According to r²SCAN+rVV10, tetragonal WZnAl2 (space group I4/mmm, no. 139) has a modulus of rigidity of 122 GPa and a Young's modulus of 295 GPa.
According to r²SCAN, rhombohedral NaLuO2 (space group R-3m, no. 166) has a modulus of rigidity of 66 GPa and a Young's modulus of 162 GPa.
According to r²SCAN+rVV10, tetragonal La2SiO4(SO4) (space group I-4, no. 82) has a modulus of rigidity of 46.2 GPa and a Young's modulus of 126 GPa.
At the r²SCAN+rVV10 level, KSbTe2 (space group Fd-3m) shows a modulus of rigidity of 18 GPa and a Young's modulus of 46 GPa.
According to r²SCAN, monoclinic sodium cerate (Na2CeO3) (space group C2/c, no. 15) has a modulus of rigidity of 37 GPa and a Young's modulus of 94 GPa.
According to r²SCAN, monoclinic zinc pyroarsenate (Zn2As2O7) (space group P21/c, no. 14) has a modulus of rigidity of 41 GPa and a Young's modulus of 107 GPa.
At the r²SCAN level, trigonal AlSiCN (space group P3m1, no. 156) shows a modulus of rigidity of 161 GPa and a Young's modulus of 388 GPa.
At the r²SCAN level, chalcopyrite silver indium telluride shows a modulus of rigidity of 14 GPa and a Young's modulus of 38 GPa.